Simulation summary

According to HSE, wz-Al$_{0.67}$Sc$_{0.33}$N:Mg,Hf with 8.33% Mg and 8.33% Hf as percentages of all cation sites (zero pressure, one Al$_{24}$Sc$_{16}$Hf$_4$Mg$_4$N$_{48}$ SQS) (remark: this method missed its lab check) has a calculated electronic band gap (counting any defect levels) of 3.58 eV.
At the DD-PBE0 on r2SCAN+rVV10 geometries level, rutile TiO2 with 2 Sc for Ti and 1 O vacancy in 8 formula units (lowest arrangement found, (001) film at +2% biaxial strain, space group Imm2) (remark: not checked against measurements) shows a calculated electronic band gap of 3.90 eV.
According to HSE, tetragonal (P42/nmc) ZrO2 with Y on 6.25% of the cation sites and compensating vacancies on 1.56% of the O sites, with the dopants filling adjacent cation planes in turn, normal to the polar phase's b axis (stress-free, Zr30Y2O63 cell) (remark: not checked against measurements) has a calculated electronic band gap (counting any defect levels) of 5.60 eV.
At the r²SCAN level, Lu-doped layered hexagonal AlN (16.7% of cation sites, layers held flat) (zero pressure, one Al$_{40}$Lu$_8$N$_{48}$ SQS) (remark: the same calculation in HSE06 missed its lab check) shows a calculated electronic band gap (counting any defect levels) of 2.79 eV.
According to HSE06 on r2SCAN+rVV10 geometries, monoclinic Hf$_{0.5}$Zr$_{0.5}$O$_2$, space group P21/c, with Si substituted on 6.25% of the cation sublattice (Hf$_{15}$Zr$_{15}$Si$_2$O$_{64}$ SQS supercell, one configuration, matched to the polar phase's (001) plane at +2% biaxial strain, own lowest-energy orientation) (remark: not checked against measurements) has a calculated electronic band gap (counting any defect levels) of 5.57 eV.
According to DD-PBE0 on r2SCAN+rVV10 geometries, SrTiO$_3$ (perovskite, 8 f.u. cell, 4 Ca in place of Sr) (one quasi-random cell, (001) film clamped to the lattice of SrVO3, space group Pm) (remark: not checked against measurements; for one orientation of the dopants) has a calculated electronic band gap of 3.69 eV.
According to DFT-LDA, Ti-substituted Pbca ZrO$_2$ (antipolar orthorhombic), Ti/(all cations) = 6.25% (Zr$_{30}$Ti$_2$O$_{64}$ SQS supercell, one configuration, matched to the polar phase's (111) plane at 0% biaxial strain, own lowest-energy orientation) (remark: not checked against measurements) has a calculated electronic band gap (counting any defect levels) of 3.05 eV.
According to HSE06 on r2SCAN+rVV10 geometries, non-polar orthorhombic (Pbcn) HfO2 with La on 3.12% of the cation sites and F on 1.56% of the anion sites (stress-free, one quasi-random Hf31LaO63F cell) (remark: not checked against measurements) has a calculated electronic band gap (counting any defect levels) of 6.45 eV.